Computed values

According to r²SCAN+rVV10, Ge4Te3Se (No. 13) has a volume of 25.9 Å³ per atom.

According to r²SCAN, without spin-orbit coupling, over all directions, Al2SiO5 (Pnnm) has a mean electron mass of 0.47 electron masses.